First-principles data

We ran scalar-relativistic r2SCAN on an isolated pair of neutral Se and Os atoms (lowest electronic state found, the interaction energy over the bare nuclei's repulsion) (remark: not checked against measurements) and found that its Coulomb screening factor for atoms 0.8 Å apart is 0.0113, its Coulomb screening factor for atoms 0.9 Å apart is 0.00782 and its Coulomb screening factor for atoms 1 Å apart is 0.00542.

We ran r2SCAN-D4/SMD//B3LYP-D4 on the Si–O bond-breaking reaction of the SiO2 model cluster Si(OH)F2-OSiH3 with HF and HCl in water (associative mechanism, 3 additional explicit waters, preformed etchant complex at 1 mol/L) (remark: this method missed its lab check) and found that its relative Gibbs energy of the pre-reactive complex (25 °C, separated reactants as zero) is 19.0 kJ mol⁻¹, its ΔG_TS1 referenced to the separate reactants (Si–F bond making and H transfer, T = 25 °C) is 42.3 kJ mol⁻¹, its Gibbs free energy change for forming the intermediate adduct from the separated reactants at 25 °C is 23.8 kJ mol⁻¹, its Gibbs free energy ΔG at 25 °C of the second transition state, in which the Si–O bond breaks and H is transferred, referenced to infinitely separated reactants is 41.5 kJ mol⁻¹ and its Gibbs energy ΔG of the post-reactive complex relative to the reactants at infinite separation (25 °C) is 14.9 kJ mol⁻¹.

When an O atom (bonded to 4 In at 2.14 to 2.42 Å) in amorphous In-Ga-Zn-O (In:Ga:Zn = 2:1:1) (pristine, quenched model 6) is calculated with r2SCAN meta-GGA (remark: such values missed their lab check; a learned potential made the glass), the electric quadrupole coupling constant C_Q of the O-17 nucleus is -3.11 MHz and the asymmetry parameter η of the electric field gradient tensor is 0.85.

When the gas-phase dissociation RuCpMe(CO)⁺ → RuMe(CO) + Cp⁺ is calculated with ωB97M-V//ωB97X-D3(BJ) (remark: not checked against measurements), the energy change on dissociation at 0 K is 4.90 eV.

We ran ωB97X-D3(BJ) on gaseous Si(NH2)(NMe2)3 (name: aminotris(dimethylamino)silane) and found that its Si–N distance (center to ligand) is 1.722 Å, its smallest ∠(N–Si–N) is 105 ° and its maximum N-Si-N angle is 113 °.

We ran transition-state theory on optB88-vdW//r2SCAN+rVV10 (no better than guessing on published processes) on the initial uptake of isopropoxodimethylaluminium after the inhibitor (dimethylamino)trimethylsilane (100 Pa; a full layer wherever it stays) on bare W(110) surface relative to amorphous SiO2 with 4.1 OH nm⁻² (precursor gas at 10 Pa) (remark: r2SCAN+rVV10 missed its lab check on sticking probabilities; first steps on ideal surfaces, not a film's selectivity; one patch of a glass that a learned potential made; the limits are for a further step that takes 1 s or no time; the reference surface relaxed to a lower form; the slab has a lower form; this approach missed its lab check on selectivity; uptake on SiO2 is rough; uptake on W(110) is rough) and found that its lower limit of the common logarithm of the W(110)-to-SiO2 uptake-rate ratio at 150 °C is 1.6, its lower limit of the common logarithm of the W(110)-to-SiO2 uptake-rate ratio at 250 °C is 0.3, its upper bound for the uptake rate on W(110) relative to that on SiO2, as log10, at 150 °C is 6.2 and its upper bound for the uptake rate on W(110) relative to that on SiO2, as log10, at 250 °C is 5.4.

We ran scalar-relativistic r2SCAN on an isolated pair of neutral Nb and Ag atoms (lowest electronic state found, classical scattering by the repulsive part of the potential, by centre-of-mass energy) (remark: not checked against measurements) and found that its σm at 100 eV is 4.81 Å², its σm at 300 eV is 3.10 Å², its σm at 1000 eV is 1.80 Å² and its σm at 3000 eV is 0.969 Å².

When I scission step SiI2OC(CH3)(CHC(CH3)(O))* → SiIOC(CH3)(CHC(CH3)(O))* + I* on the Co/Si termination of CoSi(100) is calculated with harmonic transition-state theory on rev-vdW-DF2 (remark: this method missed its lab check on barriers; an adsorbate has partly split; only an estimate, as no saddle converged), the log10(k1/s⁻¹), forward step, T = 200 °C is 10.9, the log10(k1/s⁻¹), forward step, T = 300 °C is 11.1 and the log10(k1/s⁻¹), forward step, T = 400 °C is 11.3.

We ran r2SCAN with semicore states on an O atom (bonded to 3 In and 1 Zn at 1.96 to 2.25 Å) in amorphous In-Ga-Zn-O (In:Ga:Zn = 10:1:1) (pristine, quenched model 2) (remark: such values missed their lab check; a learned potential made the glass) and found that its electric quadrupole coupling constant C_Q of the O-17 nucleus is 2.48 MHz.

When AlN (wurtzite), Er content 16.7% of cation sites (cell relaxed to zero stress, single Al40Er8N48 SQS, lowest-energy polarization inversion path found with no imposed uniformity, 48 f.u.) is calculated with HSE06 on r2SCAN+rVV10 geometries (remark: 4f levels left out), the calculated band gap (at the transition state) is 4.17 eV.

We ran r2SCAN with HSE06 band edges on a substitutional Sb impurity at the Hf site in hafnium zirconium oxide (HfZrO4) (P-1, No. 2) (alloy with an ordered atomic arrangement) (remark: this method missed its lab check) and found that its highest stable defect charge state is 1 e and its minimum stable charge q_min is -1 e.

When Al(acac)I adsorbed on Al/Co-terminated CoAl(110) (acac: acetylacetonate) is calculated with r2SCAN+rVV10//rev-vdW-DF2 (remark: the same calculation in rev-vdW-DF2 missed its lab check; a pose with a barely broken bond is lower; some starts fell apart, so it may be short-lived; the slab's lower magnetic state isn't used), the energy of formation from Al(s), CH4(g), H2O(g), HI(g) and H2(g) is 0.59 eV.

When GaN (wurtzite), Lu content 8.33% of cation sites ((0001) film, biaxial strain ε = -2%, one quasi-random cation arrangement in a Ga44Lu4N48 cell) is calculated with r2SCAN meta-GGA (remark: the same calculation in r2SCAN+rVV10 missed its lab check), the high-frequency dielectric constant perpendicular to the c axis is 5.39 and the ε∞ parallel to c is 5.69.

When a top Hf atom (originally bonded to 5 O) carrying 4 CH3COO (the surface has 4 H on its O atoms) on bare amorphous HfO2 (1.19 nm² cell) is calculated with r2SCAN+rVV10 (remark: a state may be metastable; crowded by its periodic images; one patch of a glass that a learned potential made), the atomic charge of Hf from Bader analysis is 2.74 e, the Σq_Bader over the ligands is -2.98 e, the outward atomic displacement of Hf is 1.89 Å, the shortest hafnium–surface bond length is 1.95 Å and the number of bonds still linking the Hf atom to the surface is 2.

We ran ωB97M-V//r2SCAN+rVV10 on the ligand transfer F* + SiCl2(CH3)2 → Cl* + SiFCl(CH3)2, which hands Cl to the added Hf atom (originally bonded to 6 F) on HfF4(100) with one added HfF4 unit (1.52 nm² surface cell) (remark: r2SCAN+rVV10 missed its lab check on barriers) and found that its energy barrier from the adsorbed state is 0.64 eV, its ETS − E_separated reactants is -0.05 eV, its reverse barrier from the adsorbed products is 0.99 eV and its effective barrier including desorption, defined as the largest rise from any state to a later state is 0.83 eV.

When an O atom (bonded to 1 In, 1 Ga and 1 Zn; 3.04 Å from the defect) at an O vacancy holding one H (charge +1; as H on metal; the missing O was bonded to 2 In, 1 Ga and 1 Zn; nearest metals Ga at 2.0 Å, In at 2.3 Å, In at 2.5 Å, Zn at 2.5 Å and In at 3.4 Å) in amorphous In-Ga-Zn-O (In:Ga:Zn = 5:1:3) is calculated with r2SCAN meta-GGA (remark: not checked against measurements; a learned potential made the glass; without the cell's charged background, about 0.2 eV higher per unit of positive charge; with the core hole its sign may differ), the initial-state chemical shift of the O 1s binding energy from its mean in the defect-free film is 0.22 eV and the ΔEB(O 1s, initial state) with respect to the same site in the defect-free cell is 0.20 eV.

When a PKA on the C sublattice of SiC (F-43m, No. 216) (29.7 eV PKA bonded to 4 Si, 184-atom supercell, 0 K, recoil along [-0.08 -1 -0.75], 33° from the direction to a bonded neighbor, impact parameter 0.5 Å relative to the C atom 3.0 Å ahead, single trajectory) is calculated with r2SCAN molecular dynamics, the PKA kinetic energy at t = 2.58 fs is 25.08 eV, the PKA kinetic energy at t = 3.63 fs is 20.66 eV, the PKA kinetic energy at t = 4.73 fs is 16.51 eV, the PKA kinetic energy at t = 7.28 fs is 15.45 eV, the PKA kinetic energy at t = 10.84 fs is 13.24 eV and the PKA kinetic energy at t = 16.28 fs is 6.39 eV.

When a free-standing (0001) slab, 2.99 nm thick, of Ru (P6_3/mmc, No. 194) (slab of 14 atomic layers, ordered N adlayer (7.9 atoms/nm²) on the top surface) is calculated with r2SCAN meta-GGA (remark: this method missed its lab check on elements' work functions), the average work function of the top and bottom surfaces is 5.41 eV.

We ran HISS on a stack of orthorhombic HfO2(100) on amorphous Al2O3 (heterointerface 2) (remark: one small model of the interface; the same calculation in HSE06 missed its lab check) and found that its valence band offset (VBM of orthorhombic HfO2 less that of amorphous Al2O3) is -0.49 eV and its conduction band offset (CBM of amorphous Al2O3 less that of orthorhombic HfO2) is 0.09 eV.

We ran r2SCAN-D4//ωB97X-D3(BJ) on the gas-phase dissociative electron attachment e⁻ + SiH2FCl → SiH2Cl⁻ + F (remark: not checked against measurements) and found that its minimum energy thermochemically required for the reaction at 0 K is 4.73 eV.

We ran DFT (PBEsol) on a Mo(100) slab (Im-3m, No. 229) (no reconstruction) (remark: not checked against measurements) and found that its work function Φ is 3.97 eV. As measured, it has a work function of 4.3 eV (bcc, (100) face, field emission).

We ran rev-vdW-DF2 on Rh(CH2CHCH2)3 on Rh(111) with 12.7 preadsorbed H atoms per nm² (surface cell area 1.57 nm²) (remark: this method missed its lab check on clean surfaces) and found that its adsorption energy ΔE_ads (exothermic negative) is -1.09 eV.

When one Li atom on free-standing monolayer 1T-PtSe2 with one Pt vacancy is calculated with r2SCAN+rVV10 (remark: this method missed its lab check), the transition-state energy for penetration relative to the free atom is -1.99 eV, the transition-state energy for passing through the sheet, relative to bulk Li is -0.37 eV and the transition-state energy for passing through the sheet, relative to an adatom on the pristine sheet is 0.10 eV.

We ran r2SCAN meta-GGA on Cl diffusing interstitially in diamond-cubic Ge (path: the lowest for long-range travel, charge +1) (remark: a rival form or path lies close; this method missed its lab check) and found that its activation volume for migration (positive when the barrier increases with pressure) is 3.5 Å3, its strain derivative of the migration barrier for biaxial strain in the (001) plane (tensile positive), minimum over orientations is -42 meV/%, its rate of change of the diffusion barrier with equibiaxial tensile strain in the (001) plane, highest value over orientations is 24 meV/%, its minimum strain derivative of the migration barrier over orientations, uniaxial stress along [110] (tensile strain positive) is -61 meV/% and its highest change in migration barrier per unit tensile strain over all orientations, uniaxial stress along [110] is 39 meV/%.